Compound & Space group & System & Functional & Remark & Result \\
\hline
In-Ga-Zn oxide (amorphous, 1:4:1 metal atomic ratio) & - & Ga atom (bonded to 5 O; 3.86 Å from the defect) at interstitial H (charge -1; as a hydroxyl; nearest metals Ga at 2.4 Å, Ga at 2.4 Å, Ga at 2.5 Å, In at 2.7 Å and In at 2.9 Å) & HSE06 on r2SCAN geometries & such values missed their lab check; a learned potential made the glass; metals trap two of the electrons, and in HSE06 such forms are almost never as stable as charge +1; includes a lasting rearrangement of the glass & ⁷¹Ga quadrupole coupling C_Q (eQV_zz/h) 10.2 MHz \\
Si & Fd-3m & Si recoil, bonded to 4 Si, 144-atom cell at 0 K, kicked along [-0.6 1 -0.49], 18° from pointing at a bonded neighbour, on a line that passes 0.7 Å from the Si atom 2.2 Å ahead, one trajectory after a recoil of 14.3 eV & r2SCAN molecular dynamics & - & time at which the potential energy reaches its maximum 83.8 fs; distance of the primary knock-on atom (PKA) from its initial position when the potential energy is highest 1.14 Å; closest approach between any two silicon atoms in the cell 1.67 Å \\
a 3-layer stack of α-In2Se3 (fourfold side down) in AbBcA BcCaB CaAbC stacking & - & sites lettered from the bottom, anions in capitals & optB86b-vdW & not checked against measurements; rough, as the gap is nearly or fully closed & VBM relative to the vacuum level above -6.443 eV; CB edge position vs. top vacuum level -6.520 eV \\
gaseous AsH2(NHtBu) & - & name: (tert-butylamino)arsine & CCSD(T)//ωB97X-D3(BJ) & not checked against measurements; the ion is at best metastable & adiabatic ionization potential 7.98 eV \\
MoOI* on Mo(111) & - & - & RPBE//rev-vdW-DF2 & the same calculation in rev-vdW-DF2 missed its lab check on binding energies & harmonic-oscillator adsorption free energy at 10 Pa, 200 °C -4.42 eV; harmonic-oscillator adsorption free energy at 10 Pa, 300 °C -4.12 eV; harmonic-oscillator adsorption free energy at 10 Pa, 400 °C -3.83 eV \\
the reaction SiHCl2* → SiHCl* + Cl* on Cu(111) & - & - & optB88-vdW//rev-vdW-DF2 & the same calculation in rev-vdW-DF2 missed its lab check & Ea from the adsorbed reactant 0.26 eV \\
freestanding (101)-oriented monoclinic Hf0.5Zr0.5O2 (P21/c) thin film with a thickness of 7 cation layers & - & Hf and Zr in alternate planes, bare & r2SCAN+rVV10 & not checked against measurements; the k-mesh can miss a band edge & mean IE of the two faces 6.45 eV; electron affinity referenced to the mean vacuum level of the two surfaces 1.96 eV; calculated band-gap energy (counting any surface states) 4.49 eV \\
Ir(111) surface with a 1/4 ML (2×2) oxygen overlayer in fcc hollow sites & - & N atom (in C6H19N3Si; bonded to 2 C and Si) of reacted SiH(NMe2)3 (rearranged), coverage 0.98 per nm² & r2SCAN ΔSCF on r2SCAN+rVV10 geometries & its lab check passed, but had no case like this; other products may be lower; the hole is probably overscreened in this small cell & N 1s binding energy (referenced to the Fermi level, calibrated to one measured line) 399.39 eV \\
SiO2 (amorphous, surface OH: 4.1 nm⁻²) & - & band of the symmetric Si-Cl stretch of Cl bonded to Si (mixed with the motion of the slab's own bonds; skeletal bend at Si bonded to three Cl and O; one mode per cell) at the reacting site after the step O-H* + SiCl4 → O-SiCl3* + HCl, 1.5 nm² cell & rev-vdW-DF2 & such values missed their lab check in r2SCAN+rVV10; one small patch, and a learned potential made the glass; the product may have lower forms; less sure, as it couples to atoms that were held & harmonic wavenumber 434 cm⁻¹ \\
elementary step Mo(NH3)F3* → Mo(NH2)F3* + H* on β-Mo2N(001) (Mo/N termination) & - & - & r2SCAN+rVV10//rev-vdW-DF2 & this method puts whole depositions too far uphill; may include the slab's own magnetism & reaction energy for separately adsorbed reactants and products -1.26 eV \\
the reaction SiOCH(CH2N(CH3)2)(CH3)* → dmap* + Si* on Ni/Si-terminated NiSi(111) & - & dmap: 1-dimethylamino-2-propoxide & optB88-vdW//rev-vdW-DF2 & not checked against measurements & reaction energy for separately adsorbed reactants and products -0.23 eV \\
bare amorphous Al2O3 & - & surface Al atom (bonded to 4 O; 2.4 Å below the adsorbate-free surface's top heavy atom) beside reacted HfCl4 (split into Cl3Hf (on Al and O) and Cl (on Al)), coverage 0.90 per nm² & HSE06 ΔSCF on r2SCAN+rVV10 geometries & its lab check passed, but had no case like this; one small patch, and a learned potential made the glass; its calibration, in a metal, may not carry over; other products may be lower & Al 2p3/2 binding energy (referenced to the vacuum level of the adsorbate-free surface, calibrated to one measured line) 80.41 eV \\
In-Ga-Zn oxide (amorphous, 2:1:1 metal atomic ratio) & - & nearest metal to an H on metal at an O vacancy holding one H (charge -1; with two electrons trapped on metals) & r2SCAN ΔSCF & not checked against measurements; a learned potential made the glass; most sites may ionize in a larger cell; some sites aren't minima in HSE06; some sites include a lasting rearrangement of the glass; most sites are probably less stable than at charge +1 & Ga 2p binding energy shift scatter (1σ, 6 sites where the selected atom is Ga) 0.33 eV \\
monoclinic HfO2 & P21/c & La on Hf's site next to interstitial H, net spin 0 μB at charge 0 and 1 μB at charge -1 & DD-r2SCAN & one charge is never the lowest (negative U) & transition level ε(0/1-) measured from the VBM 6.10 eV; transition level ε(0/1-) measured down from the CBM 0.48 eV \\
amorphous In-Zn oxide (In:Zn = 2:1) & - & O atom (bonded to 3 In; 2.75 Å from the defect) at interstitial H (charge +1; as a hydroxyl; nearest metals Zn at 2.3 Å, In at 2.6 Å, In at 2.7 Å, In at 2.8 Å and In at 2.8 Å) & LAK on r2SCAN geometries & such values missed their lab check; a learned potential made the glass & C_Q (e²qQ/h) of ¹⁷O 3.07 MHz \\
In-Ga-Zn oxide (amorphous, 1:1:2 metal atomic ratio) & - & O atom (bonded to 1 Ga and 2 Zn; to 1 In, 1 Ga and 2 Zn without the defect; 2.75 Å from the defect) at an O vacancy holding one H (charge +1; as H on metal; the missing O was bonded to 3 In and 1 Zn; nearest metals Zn at 1.9 Å, In at 2.2 Å, In at 2.3 Å, In at 2.7 Å and Zn at 3.6 Å) & LAK on r2SCAN geometries & such values missed their lab check; a learned potential made the glass; includes a lasting rearrangement of the glass & C_Q (e²qQ/h) of ¹⁷O 2.42 MHz \\